Computed values

According to PBEsol, BaGa2Te4 in Cccm has a transverse speed of sound in a polycrystal of 1.590 km/s and an elastic Debye temperature of 162.4 K.
According to PBEsol, ZrVP in P-62m has a transverse speed of sound in a polycrystal of 4.172 km/s and an elastic Debye temperature of 559.0 K.
According to HSE06, NbRuRhCu in Pmmm has a transverse speed of sound in a polycrystal of 2.998 km/s and an elastic Debye temperature of 416.1 K.
According to PBEsol, BaSrCd4N4 in C2/m (remark: doubtful: it relaxed to a cell whose proportions differ from the given one's by over 8%) has a transverse speed of sound in a polycrystal of 2.674 km/s and an elastic Debye temperature of 345.9 K.
According to PBEsol, MgNbCo2 in P4/mmm has a transverse speed of sound in a polycrystal of 2.937 km/s and an elastic Debye temperature of 405.7 K.
At the PBEsol level, BaP2B2O7 in R-3m shows a transverse speed of sound in a polycrystal of 4.064 km/s and an elastic Debye temperature of 586.8 K.
At the PBEsol level, Ca4MgTe5 in Immm shows a transverse speed of sound in a polycrystal of 2.378 km/s and an elastic Debye temperature of 252.6 K.
According to EAM (force field), Ti3Co6Ni2Pt in C2/m has a transverse speed of sound in a polycrystal of 2.485 km/s and an elastic Debye temperature of 355.5 K.